Q: What does PW91 give for ordered Sn$_{0.25}$Si$_{0.75}$ in R3m (ε_[11$\bar{2}$0] = +1.5%, uniaxial)?
A: The calculated energy gap is 0.0 eV.

Task: estimate the DFT-PBEsol result for Zr$_3$Mo$_4$CrN$_8$ in P3m1 (ε_[0001] = -0.8%, uniaxial) (remark: doubtful).
Answer: average volume per atom 10 A^3/atom

Task: estimate the DFT-PBEsol result for Cd$_3$SeTe$_2$ in Imm2.
Answer: Debye temperature (elastic) 167.3 K

Q: What does DFT (LDA) give for PbMnTe$_2$ in C2/m (cell parameters taken from CaMnTe$_2$)?
A: The magnetic moment per atom is 0.0 Bohr magnetons per atom.